AlSb (aluminum antimonide), interstitial silicon atom | HSE06 (remark: a lower state may be missing; a further charge may be stable; this method missed its lab check) | highest stable charge: 2 e | lowest stable charge: -2 e
trigonal lithium niobate, interstitial zinc atom | DD-RSH-CAM (remark: a lower state may be missing; the guest may have taken a host atom's site; a further charge may be stable; this method missed its lab check) | highest stable charge: 2 e
wurtzite cadmium selenide (P63mc), interstitial zinc atom | DD-RSH-CAM (remark: a further charge may be stable; a lower state may be missing; the guest may have taken a host atom's site; this method missed its lab check) | highest stable charge: 2 e
α-GeSe (Pnma), Sb on Se's site | r²SCAN+rVV10 with HSE06 band edges (remark: a charge may not be stable; this method missed its lab check) | highest stable charge: 1 e
HfO2 (hafnium oxide) (P42/nmc), hydrogen on the oxygen site | r²SCAN with HSE06 band edges (remark: the carriers may be the host's own; a further charge may be stable; this method missed its lab check) | highest stable charge: 3 e | lowest stable charge: 1 e
orthorhombic tantalum(V) nitride, interstitial aluminum atom | r²SCAN with HSE06 band edges (remark: a further charge may be stable; a lower state may be missing) | highest stable charge: 3 e | lowest stable charge: 0.00 e
C (Fd-3m), interstitial As | r²SCAN with HSE06 band edges (remark: a lower state may be missing; a further charge may be stable) | highest stable charge: 1 e | lowest stable charge: 0.00 e
alpha-arsenic telluride (C2/m), zinc on the arsenic site, Wyckoff letter i, multiplicity 4, bonded to 6 Te, mean bond length 2.88 Å | DD-RSH-CAM (remark: this method missed its lab check) | highest stable charge: 0.00 e | lowest stable charge: -1 e